Simulation summary

crystal & system & method & remark & out-of-plane polar shift between the cation and anion sublattices at cation layer 2 [Å] & out-of-plane polar shift between the cation and anion sublattices at cation layer 3 [Å] & out-of-plane polar shift between the cation and anion sublattices at cation layer 4 [Å] & out-of-plane polar shift between the cation and anion sublattices at cation layer 5 [Å] & out-of-plane polar shift between the cation and anion sublattices at cation layer 6 [Å] & out-of-plane polar shift between the cation and anion sublattices at cation layer 7 [Å] \\
\hline
ferroelectric Pca2_1 Hf$_{0.5}$Zr$_{0.5}$O$_2$(001) film sandwiched between W(110) electrodes under short-circuit conditions & 8 cation planes thick, ordered alloy, bcc W strained to fit the film, abrupt single-domain model, polarization counted from cubic fluorite, polarized from bottom to top, with one O moved from the film's outermost layer into the electrode at the top interface, one per 79 Å², neutral cell, planes counted from the interface that the polarization points away from & r²SCAN+rVV10 & not checked against measurements & 0.29 & 0.30 & 0.30 & 0.31 & 0.31 & 0.31 \\
ferroelectric Pca2_1 Hf$_{0.5}$Zr$_{0.5}$O$_2$(001) film sandwiched between Mo(110) electrodes under short-circuit conditions & 8 cation planes thick, ordered alloy, bcc Mo strained to fit the film, abrupt single-domain model, polarization counted from cubic fluorite, with W in place of all the outermost cations and 1 O added for each outermost cation at its top interface, polarized toward the top interface, planes counted from the interface that the polarization points away from & r²SCAN+rVV10 & not checked against measurements & 0.27 & 0.28 & 0.29 & 0.29 & 0.30 & 0.31 \\